Simulation summary

## a Si dangling bond (backed by three N) with added O near the interface of Si3N4 on the polar faces of GaN, 1.0 Å into the amorphous Si3N4 from interface 2, the N face, (000-1), of GaN against Si3N4
r2SCAN meta-GGA results
remark: one site in one model; a lower structure may be missing; the passivant also bonds to other atoms; its rebonding leaves an atom further out short of a bond; the same calculation in HSE06 missed its lab check
thermodynamic charge transition level ε(+1/-1) referenced to the GaN valence band maximum: 1.16 eV

## an N vacancy with added H near the interface of SiO2 on the polar faces of GaN, 1.3 Å into the GaN from interface 1, the Ga face, (0001), of GaN against SiO2
r2SCAN meta-GGA results
remark: one site in one model; the passivant doesn't stay bonded at the defect; includes a wider rearrangement of the stack; its depth differs with its charge; the same calculation in HSE06 missed its lab check
thermodynamic charge transition level ε(+4/+2) referenced to the GaN valence band maximum: 0.85 eV